Computed values

Compound & Case & Method & Remark & C_Q(¹⁷O) [MHz] \\
\hline
amorphous phase of InGaZnO$_4$ (270 K/ps quench) & O atom (bonded to 2 Ga and 1 Zn; to 3 Ga and 1 Zn without the defect; 2.50 Å from the defect) at an O vacancy (charge 0; the missing O was bonded to 1 In, 1 Ga and 2 Zn; nearest metals In at 1.6 Å, Zn at 1.8 Å, Ga at 2.3 Å, Zn at 2.8 Å and Ga at 3.4 Å) & LAK on r2SCAN geometries & such values missed their lab check; a learned potential made the glass & 3.20 \\